Compound & Symmetry & lab value & Method & Remark & Bulk modulus [GPa] \\
\hline
TiW5N6 & C2/m & - & PET-OMat-S (machine-learned potential) & - & 282 \\
NbSiC2 & Pm & - & PET-MAD-S 1.6 (machine-learned potential) & - & 199 \\
VTaC2 & P4/mmm & - & DFT (PBE) & - & 308 \\
MnAu & Pm-3m & - & DFT-LDA & not the ground state & 155 \\
silver & - & bulk modulus 103 GPa (isotropic) & DFT (PBE) & - & 85 \\
Al3Ni & Pm-3m & - & MACE-MPA-0 (machine-learned potential) & - & 117 \\
SiGe & Imm2 & - & GFN1-xTB (tight binding) & - & 76 \\
InBAsSb & R3m & - & DFT-LDA & - & 73 \\
ZnPt2In3 & R3m & - & PET-OMat-S (machine-learned potential) & - & 88 \\
ScInN2 & C2/m & - & DFT (PBEsol) & - & 195 \\
CdHgSe2 & P-4m2 & - & DFT (PBE) & - & 44 \\
Y3AlO6 & R3 & - & DFT (PBEsol) & - & 153 \\